First-principles data

| crystal | method | remark | ideal work of separation [J/m^2] | min(W<sub>sep</sub>, 2γ_metal) [J/m^2] | contact angle [deg] |
|---|---|---|---|---|---|
| Ru(0001) on YAlO3(100) (orthorhombic perovskite structure) | r2SCAN+rVV10 | this method failed a lab check: a work of adhesion's change between two substrates | 1.59 | 1.59 | 121 |